VNiSi(100) surface in Pnma, film 8.9 angstroms in thickness
functional: PBEsol+SOC
surface formation energy: 3.23 J m⁻²

NbNi₂(001) surface in I4/mmm, film 15.6 angstroms in thickness
functional: WC
remark: doubtful: it includes the strain energy of another functional's geometry
surface formation energy: 2.65 J m⁻²

Rb₂HgO₂(110) surface in I4/mmm, film 11.6 angstroms in thickness
functional: PBEsol+D3(BJ)
remark: doubtful: it includes the strain energy of another functional's geometry
surface formation energy: 0.35 J m⁻²

Y₅RhAu₄(110) surface in P4/mmm, film 9.9 angstroms in thickness
functional: HSE06
remark: doubtful: it includes the strain energy of another functional's geometry
surface formation energy: 1.03 J m⁻²

B20 PtAl in P213, (001) surface, 4.9 Å film
functional: MEAM (force field)
remark: doubtful
surface formation energy: 1.24 J m⁻²

Pt8PdCu2 in C2/m, (001) surface, 11.8 Å film
functional: HISS
remark: doubtful: it includes the strain energy of another functional's geometry
surface formation energy: 1.95 J m⁻²

NbSiSb(100) surface in P4/nmm, film 7.3 angstroms in thickness
functional: AM05
remark: doubtful: it includes the strain energy of another functional's geometry
surface formation energy: 1.86 J m⁻²

Co₄Pt₃(101) surface in I4/mmm, film 7.9 angstroms in thickness
functional: MEAM (force field)
surface formation energy: 2.61 J m⁻²